At the r2SCAN level, H trapped at a vacancy of Si in NbSi2 (space group P6222) (H next to 1 Si and 1 Nb, including the vacancy's formation, H taken from H2 gas, removed Si referred to the pure element) (remark: not checked against measurements) shows a heat of solution without zero-point correction of 2.33 eV and a heat of solution with zero-point correction of 2.38 eV. According to RPBE on r2SCAN geometries, interstitial V in amorphous Ti38B25N37 (geometry-optimized from the largest cavities, site average) (remark: not checked against measurements; a learned potential made the glass; the glass settled further at some sites) has a heat of solution relative to bulk V of -0.48 eV. At the r2SCAN+rVV10 on rescaled r2SCAN geometries level, oxygen trapped by the boron vacancy in NbB2 (space group P6/mmm) (O adjacent to 1 B, relative to the vacancy-free host and O2 gas, pure B as reservoir for the removed B) (remark: not checked against measurements; the real crystal is probably full of vacancies, unlike this ideal one) shows a heat of solution without zero-point correction of 0.78 eV and a heat of solution with the ZPE correction calculated in r2SCAN of 0.82 eV. At the r2SCAN+rVV10 level, one Ar atom in Hf2Si2O5N2 with an amorphous structure (lowest-energy site in one cell, centered 2.55 Å from the nearest atom of the pristine glass, shortest contact Ar–O 2.77 Å) (remark: not checked against measurements; a learned potential made the glass) shows a solution energy E_sol (gas-phase reference, negative = bound) of 0.84 eV and a zero-point energy correction to the solution energy of 0.03 eV.